DFT-HSE06 gives ordered Zn₀.₅Cd₀.₅O in P4̄m2 (remark: doubtful: it includes the strain energy of another functional's geometry) an energy of mixing from ZnO and CdO in the F-43m structure of 27.35 meV/atom.

PBE+D3 gives As substituting for S in Cs2Na2TeS in P4mm (1 in 4) (remark: doubtful: it includes the strain energy of another functional's geometry) a substitution energy of 2.92 eV.

DFT-HSE06 predicts that Sr2Ca2SnGe in Pmn21 has a calculated band gap of 0.71 eV.

PBEsol+D3(BJ) predicts that a 2D slab of ordered InTe₀.₅Se₀.₅ in R3m (2-layer stack) (remark: doubtful) has an ionization potential of 4.54 eV.